DFT results

amorphous In-Ga-Zn oxide (In:Ga:Zn = 2:1:1), O atom (bonded to 2 In and 1 Ga; 3.00 Å from the defect) at an O vacancy holding one H (charge +1; as H on metal; the missing O was bonded to 1 In and 2 Ga; nearest metals In at 1.9 Å, Ga at 2.4 Å, Ga at 2.7 Å, Zn at 3.2 Å and Zn at 3.3 Å)
functional: HSE06 on r²SCAN geometries
remark: such values missed their lab check; a learned potential made the glass
C_Q (e²qQ/h) of ¹⁷O: 6.27 MHz

a free-standing (100) film of 3 cation layers cut from polar orthorhombic (Pca21) ZrO2, polar axis c, bare
functional: r²SCAN+rVV10
remark: not checked against measurements; the film left that phase as it relaxed, and what it became depends on the search
bond length averaged over cation layer 1 as counted from each of the two surfaces: 2.042 Å
bond length averaged over cation layer 2 as counted from each of the two surfaces: 2.079 Å

Na interstitial in a-WO₃, charge +1 e, most stable site in each amorphous cell, cell-averaged
functional: r2SCAN
remark: this method missed its lab check; a learned potential made the glass
d_NN of Na: 2.32 Å

polar orthorhombic Hf₀.₅Zr₀.₅O₂ (space group 29) with cation-site Be at 3.12% and compensating O vacancies on 1.56% of the O sublattice, single-domain (001) epitaxial film at +2% in-plane biaxial strain, single Zr₁₆Hf₁₅BeO₆₃ SQS, 1 ∥ long axis, 3 ∥ polarization defined relative to the fluorite phase
functional: LDA
remark: not checked against measurements
stress-form piezoelectric constant (e33): -1.95 C m⁻²
stress-form piezoelectric constant (e31): -1.92 C m⁻²
stress-form piezoelectric constant (e32): -1.59 C m⁻²
stress-form piezoelectric constant (e15): -0.35 C m⁻²
stress-form piezoelectric constant (e24): 0.59 C m⁻²